formula & space group & functional & remark & enthalpy of formation [eV per atom] \\
\hline
Ta$_2$AsP & Imm2 & SevenNet-0 (machine-learned potential) & - & -0.68 \\
HfZrPtS$_6$ & P3m1 & PBEsol & doubtful: it includes the strain energy of another functional's geometry & -1.21 \\
Sc$_2$HfGaC & P4/mmm & PET-OMAD-S (machine-learned potential) & - & -0.67 \\
In$_3$BAs$_3$Sb & Pmm2 & PBEsol & - & 0.08 \\
KHCl$_2$ & R-3m & WC & - & -1.31 \\
SrYAuSTe2 & Cmcm & BLYP & doubtful: it includes the strain energy of another functional's geometry & -1.31 \\
TiMnMo & Imma & LDA & doubtful: it includes the strain energy of another functional's geometry & -0.03 \\
CuNiP & F-43m & OFR2 & - & -0.26 \\
PdNi$_2$Ga & P4/mmm & MACE-MPA-0 (machine-learned potential) & - & -0.32 \\
H$_5$NCl$_2$ & Imm2 & rVV10 & - & -0.64 \\
Hf2W3VC6 & P3m1 & r²SCAN & - & -0.38 \\
D022 WNi$_3$ & - & HSE06 & - & 0.08 \\
TaPt6Sn & P4/mmm & PBEsol & - & -0.55 \\
La2Ag3Ga & Cm & HSE06 & - & -0.41 \\
Sr$_2$CuZn & R3m & HSE06+D3(BJ) & - & -0.05 \\
Ni$_3$In$_2$Au & P6/mmm & HSE06 & doubtful: it includes the strain energy of another functional's geometry & -0.01 \\
CdZnSe$_2$ & P6$_3$mc & r²SCAN & - & -0.78 \\
MoAlSi & P3$_2$12 & LDA & doubtful: it includes the strain energy of another functional's geometry & -0.46 \\
Zr$_2$InN & R-3m & LDA & - & -1.33 \\
ZrRu$_3$Si$_2$ & P6/mmm & PET-OMat-S (machine-learned potential) & - & -0.52 \\
BiSF & P6$_3$mc & LDA & - & -1.40 \\
V$_2$ZrS$_5$Te & P3m1 & rVV10 & - & -0.98 \\
Hf$_6$ScInN$_2$ & Amm2 & r²SCAN & - & -0.84 \\
Hf$_2$GaC & P6$_3$/mmc & AM05 & - & -0.82 \\
Ni$_2$AgSn & Cmcm & rSCAN & doubtful: it includes the strain energy of another functional's geometry & -0.01 \\
Au2CuZn & P4/mmm & LDA & - & -0.16 \\
Ta2PdRh3Al2 & I4mm & r²SCAN & - & -0.81 \\
Sc$_2$MgSi$_2$ & P4/mbm & SG4 & - & -0.75 \\
WRh & P4/nmm & MS1 & - & -0.06 \\
TiRhCu$_4$ & F-43m & LDA & - & -0.18 \\
monoclinic Ba2H7Mn & Cm, monoclinic & RPA@r2SCAN & doubtful: it includes the strain energy of another functional's geometry & -0.37 \\
InAlPBi & P-4m2 & LDA & - & -0.08 \\